Computed values

Task: estimate the result of a mean-field microkinetic model on r²SCAN+rVV10//rev-vdW-DF2 (worse than guessing on published processes) for thermal ALD of Co on Co(0001) from CoCl2, then Al(CH3)3 (doses: 10 Pa for 2 s then 100 Pa for 10 s, with 5 s purges) (remark: this model missed its lab check; growth may be false or begin too cold, as the functionals may put it too far downhill; saturation is unsure, as dense layers rebuild the surface; no growth of Co, with solid CoCl2 favoured).
Answer: net Co GPC at 100 °C 0.00 atoms/nm² and net Co GPC at 200 °C 0.00 atoms/nm²

Task: estimate the result of a mean-field microkinetic model on r²SCAN+rVV10//rev-vdW-DF2 (worse than guessing on published processes) for CoSi2 thermal ALD with alternating Co2(CO)8 and SiH3Cl pulses, Co2(CO)8 first, on CoSi2(110) with mixed Co–Si termination (doses: 10 Pa for 2 s then 100 Pa for 10 s, with 5 s purges) (remark: this model missed its lab check; growth from the precursor alone may be false; the model has no sink for the precursor's carbon, so any that stays limits growth; some by-products' volatility is assumed; saturation is unsure, as dense layers rebuild the surface; unlimited, CVD-like growth from an endless supply of gas, off the film's composition, with solid C favoured; the amount may depend on the film's assumed reach; the outcome rests on a by-product's vapour pressure, which is very unsure).
Answer: net Co GPC at 300 °C 10 atoms/nm² and net Si GPC at 300 °C 10 atoms/nm²